F in a subsurface interstitial site of stepped Rh(211), 1.4 F atoms/nm², most stable site 2.15 to 4.3 Å deep
functional: r²SCAN+rVV10 on rescaled rev-vdW-DF2 geometries
remark: the same calculation in rev-vdW-DF2 missed its lab check on pure metals; the slab may have a lower magnetic state; metastable, as a structure with a displaced host atom lies lower
formation energy of absorbed fluorine from HF(g) with ½ H$_{2}$(g) as byproduct (negative means exothermic): 4.84 eV
relative energy vs. surface F: 5.54 eV

subsurface interstitial P under the Ru(10-11) surface, 1.5 P atoms/nm², most stable site 2.15 to 4.3 Å deep
functional: rev-vdW-DF2
remark: this method missed its lab check on pure metals; metastable, as a structure with a displaced host atom lies over 1 eV lower
energy change on absorbing one phosphorus atom from PH$_{3}$ gas, leaving 3/2 H$_{2}$ in the gas phase (negative if energy is released): 2.80 eV
relative energy vs. surface P: 5.80 eV